Simulation summary

RaAt2 in Fm-3m by r²SCAN+rVV10 => At 6p orbital occupancy per atom 5.7, centre of gravity of the occupied At 6p states with respect to the top of the valence band -1.22 eV
Ba2ZnAl2 in Immm by DFT (r2SCAN) => V/N 32.4 Å3/atom
La2MgAl7 in P-4m2 by DFT (r2SCAN) => modulus of rigidity 33.3 GPa, Young's modulus (Y) 85.9 GPa, ν 0.29, ρ_calc 3.73 g/cm³, modulus of hydrostatic compression 68.0 GPa, elastic anisotropy index Aᵁ 0.31
CuTiPSe5 in P-1 by r²SCAN+rVV10 => E_hull 0.0 meV/atom, cohesive energy 3.86 eV per atom, ρ_calc 4.67 g/cm³
ZrPtZn2 in F-43m by DFT (r2SCAN) => electronic density of states N(E_F) with SO coupling 0.40 per eV per atom, cohesive energy per atom with spin-orbit coupling (SOC) 4.07 eV per atom
KNa2NpO5 in Immm by DFT (r2SCAN) => K 3p orbital occupancy per atom 6.0, centre of gravity of the occupied K 3p states with respect to the top of the valence band -12.33 eV, Np 6d orbital occupancy per atom 1.8, centre of gravity of the occupied Np 6d states with respect to the top of the valence band -3.34 eV, Np 5f orbital occupancy per atom 3.6, centre of gravity of the occupied Np 5f states with respect to the top of the valence band -2.05 eV
Ti6Sn2S in P-62m by DFT (r2SCAN) => ρλ along the worst axis 40.9 ×10⁻¹⁶ Ω m²
caoxite (CaC2O4·3H2O) by r²SCAN+rVV10 => electron band mass 8.00 m0